DFT results

cubic Hf3N4 in I-43d
functional: GGA-PBEsol
magnetization M: 0.00 μB/atom

Zn2Cd3HgTe2Se4 in Pm
functional: r2SCAN+rVV10
enthalpy of formation: -0.59 eV/atom

TlCuZn12S14 in R3
functional: r2SCANh
cell volume per atom: 19.9 Å3/atom

AlMg2LiTeSe3 in Pmn21
functional: r2SCAN+rVV10
flatness of the equilibrium crystal habit: 1.09
area-averaged γ of the equilibrium crystal shape (ECS): 0.55 J/m2

PbAl3Au2 in P-3m1
functional: GGA-PBEsol
modulus of rigidity: 25 GPa
E: 67 GPa

Co4BeGeB2 in I4/mcm
functional: r²SCAN
density: 7.59 g/cm³
signed distance to the hull of all other phases (positive above): 5 meV/atom
E_coh per atom: 5.10 eV/atom
total density of states (TDOS) at E_F: 0.27 per eV per atom

B2SO6 in C2/m
functional: r2SCAN+rVV10
magnetization M: 0.00 μB/atom

GaFe2 in P4/mmm, (110) surface
functional: r²SCAN
surface energy per unit area: 2.00 J/m2

La4BaSi3 in I4/mcm, (001) surface
functional: r²SCAN
remark: perhaps lowered by a distortion
surface energy per unit area: 0.87 J/m2

MgWO4 (magnesium wolframate) in P-1, He interstitial defect
functional: r²SCAN
binding energy of a single interstitial He atom: -0.63 eV
relaxation volume of one He interstitial: 11.1 Å^3
change in total magnetic moment of the cell on adding one He atom: 0.00 μB

Ca3GeSe2S2 in Cc
functional: r2SCAN+rVV10
cell volume per atom: 24.2 Å3/atom

PbCs3Cl7 in P4/mbm
functional: r2SCAN+rVV10
cell volume per atom: 34.0 Å3/atom

Mo4Cu2O13 in P-1
functional: r²SCAN
density: 4.39 g/cm³
signed distance to the hull of all other phases (positive above): 34 meV/atom
E_coh per atom: 5.34 eV/atom

IrGa in C2/m
functional: r²SCAN
density: 15.55 g/cm³
signed distance to the hull of all other phases (positive above): -8 meV/atom
E_coh per atom: 5.42 eV/atom
total density of states (TDOS) at E_F: 0.22 per eV per atom

SnBe3Hg4Te8 in P-4, (102) surface
functional: r2SCAN+rVV10
surface energy per unit area: 0.23 J/m2

Zn4CuLaSr3Na2Si5 in R3m
functional: r2SCAN+rVV10
bulk modulus B_0: 48 GPa